loss of one O atom from adsorbed CH2CHO to the Mo(110) surface, leaving CH2CH* and O* / harmonic transition-state theory on r²SCAN+rVV10//rev-vdW-DF2 (remark: the same calculation in rev-vdW-DF2 missed its lab check on barriers) / log₁₀ of the forward rate constant k_f (s⁻¹) at 200 °C 7.8 / log₁₀ of the forward rate constant k_f (s⁻¹) at 300 °C 8.8 / log₁₀ of the forward rate constant k_f (s⁻¹) at 400 °C 9.4 / log10 of the reverse rate coefficient in s⁻¹ per surface site at 300 °C, for unit coverages of the reacting species -7.6